hybrid DFT (HSE06) gives Ca5Ta4O15 (space group P-3c1) a computed minimum direct band gap of 4.93 eV and a computed band gap with SOC of 4.81 eV.

DFT (r2SCAN) gives ZrMoN2 (space group P63/mmc) a net magnetization of 0.00 μB/atom.

r2SCAN, against HSE06's band edges predicts that Sc incorporated on the Ta sublattice (Sc_Ta) in monoclinic LaTaO4 has a donor level below the CBM of 3.84 eV, an acceptor ionization energy ΔEA from the valence band edge of 1.21 eV and a deepest defect level measured from the nearest band edge of 1.21 eV.

hybrid DFT (HSE06) gives Tm2CuGe2O8 (space group Cm) (remark: 4f moments left out) a net magnetization of 0.00 μB/atom.